formula; system; theory; shortest O–Ru bond length [Å]; largest bonded O–Ru distance [Å]; O–Hf bond length to the adsorbate [Å]
(2×2)-O_hcp/Ru(0001) at θ_O = 0.25; "surface O atom (bonded to 3 Ru, and to Hf of the adsorbate; 0.1 Å above the adsorbate-free surface's top heavy atom) beside intact adsorbed Hf(NEt2)4, adsorption density 0.57 nm⁻²"; r2SCAN+rVV10; 2.07; 2.08; 2.28